Calculated properties

Q: What does scalar-relativistic PBE0 give for a system of two uncharged Tl atoms in free space (lowest electronic state found, head-on collision, by centre-of-mass energy) (remark: not checked against measurements; lacks spin-orbit coupling, which matters here)?
A: The distance of closest approach (at 1 eV) is 2.243 Å, the distance of closest approach (at 3 eV) is 2.095 Å, the distance of closest approach (at 10 eV) is 1.864 Å, the distance of closest approach (at 30 eV) is 1.617 Å and the distance of closest approach (at 100 eV) is 1.336 Å.

Task: estimate the PBEsol + non-self-consistent spin-orbit coupling on rescaled r2SCAN geometries result for a freestanding 1.06-nm-diameter nanowire oriented along the [0001] direction of WC (space group P-6m2, no. 187) (24 atoms per repeat, as W12C12, 300 K, current along the wire) (remark: not checked against measurements; functionals differ widely on its moments).
Answer: ballistic conductance (Fermi level shifted by -0.2 eV) 9.13 G₀, ballistic conductance (Fermi level shifted by -0.1 eV) 8.72 G₀, ballistic conductance (Fermi level shifted by +0.1 eV) 9.98 G₀ and ballistic conductance (Fermi level shifted by +0.2 eV) 9.50 G₀